First-principles data

| formula | case | functional | remark | BE(W 4f7/2) relative to the Fermi edge with single-line experimental calibration [eV] | W 4f7/2 core-level shift with respect to the substrate line [eV] |
|---|---|---|---|---|---|
| W(110) surface with a 1/2 ML (2×1) oxygen overlayer in threefold sites | surface W atom (bonded to 2 O, H and 10 W; 1.2 Å below the adsorbate-free surface's top heavy atom; one of 2 alike) beside the adsorbed product of the step H2 → H* + H* (H2 dissociates at a bond to H), areal coverage of 0.88 per square nanometer | RPBE ΔSCF on r2SCAN+rVV10 geometries | its lab check passed, but had no case like this; the product may have lower forms | 31.77 | 0.38 |